Calculations on a surface Ta atom (bonded to 3 N, and to Mo and Cl of the adsorbate; level with the adsorbate-free surface's top heavy atom) beside reacted MoO2Cl2 (split into ClMo (on Ta), 2 × O (on Ta) and Cl (on Ta)) on bare θ-TaN(0001), ending in Ta (adsorbed at a surface density of 1.12 × 10¹⁴ per cm²) with PBEsol ΔSCF on r2SCAN+rVV10 geometries (remark: its lab check passed, but had no case like this; the surface is metastable, as it has a lower form; other products may be lower) yield a Ta 4f7/2 CLS relative to the substrate component of -0.87 eV.